{"formula": "BaMg2Ga2N4", "sg": "Cm", "xc": "DFT (r2SCAN)", "vibrational free energy (50 K) [meV/atom]": 65, "vibrational free energy (100 K) [meV/atom]": 63, "vibrational free energy (200 K) [meV/atom]": 54, "vibrational free energy (298 K) [meV/atom]": 38, "vibrational free energy (600 K) [meV/atom]": -49, "vibrational free energy (1000 K) [meV/atom]": -220}